LAK with a full core hole on r²SCAN geometries run on InGaZnO4 with an amorphous structure, O atom (neighbours Zn at 1.94 Å (which has 5 O), Zn at 2.06 Å (4 O), In at 2.08 Å (5 O), In at 2.17 Å (5 O)), defect-free, quenched sample 1, 1 eV broadening, energy scale calibrated to ZnO's measured peak (remark: such values missed their lab check; a learned potential made the glass) finished: oxygen K-edge photoabsorption onset (defined by σ reaching 0.25 Mb) = 531.78 eV, centre of gravity of the oxygen K-edge X-ray absorption spectrum over 528–548 eV = 538.51 eV, energy of the 1st of 3 peaks in the oxygen K-edge X-ray absorption spectrum = 534.3 eV, energy position of oxygen K-edge XANES peak 2 of 3 = 536.0 eV, energy of the 3rd of 3 absorption maxima at the oxygen K edge = 539.6 eV